At the DFT (r2SCAN) level, Ba₃Al₂SiO₈ (No. 156) shows an atomic volume of 13.8 Å3/atom. At the r2SCAN+rVV10 level, GaSbO₄ (No. 109) shows an atomic volume of 10.7 Å3/atom.